formula; system; functional; remark; result
C substituting for O near the a-SiO2/a-InGaZnO4 interface; 2.5 Å deep in a-InGaZnO4, measured from interface 2; TASK; "one site in one model; a metastable level in HSE06; the glass itself may hold the carrier; includes a wider rearrangement of the stack; an unsure charge correction; its depth differs with its charge; the same calculation in HSE06 missed its lab check"; transition level above valence band of amorphous InGaZnO4 (+4/+3) 2.47 eV
an O vacancy with added N near the interface of amorphous Al2O3 on amorphous InGaZnO4; 0.6 Å into the amorphous Al2O3 from interface 1; TASK; "one site in one model; a metastable level in HSE06; the defect moves or rebonds away from this site; includes a wider rearrangement of the stack; its depth differs with its charge; the same calculation in HSE06 missed its lab check"; transition level above valence band of amorphous InGaZnO4 (+3/+2) 1.02 eV
a Ga vacancy with added H near the interface of amorphous HfO2 on amorphous InGaZnO4; 1.0 Å into the amorphous InGaZnO4 from interface 1; HSE; "one site in one model; the glass itself may hold the carrier; includes a wider rearrangement of the stack; an unsure charge correction; its depth differs with its charge; this method missed its lab check"; transition level above valence band of amorphous InGaZnO4 (+1/0) 1.90 eV